DFT results

Mg-Au-Zn compound Mg<sub>4</sub>Au<sub>2</sub>Zn (R-3m), neutral Mg monovacancy (13-fold site), 28-atom host supercell, chemical potentials taken from the elemental phases by SevenNet-l3i5 (machine-learned potential) => formation energy 0.81 eV
Ta-W-Co compound Ta<sub>2</sub>WCo<sub>9</sub> (P-3m1), (0001) face, 18.6-Å-thick slab by r2SCAN (remark: doubtful: it includes the strain energy of another functional's geometry) => E<sub>surf</sub> 2.98 J/m2
(110)-oriented iron difluoride surface (C2/m), 12.0-Å-thick slab by PBEsol (remark: not the ground state) => average nearest-neighbour interatomic distance 1.983 Å, film thickness measured between the outermost atomic centers 11.19 Å, separation of the closest pair of atoms 1.884 Å
Y2ScRh3, (010) film, about 14 Å thick ({110} on the underlying cubic axes), with Pt for the outermost Rh by BEEF-vdW (remark: doubtful) => density of states within about 0.2 eV of the Fermi energy 0.467 states/eV per atom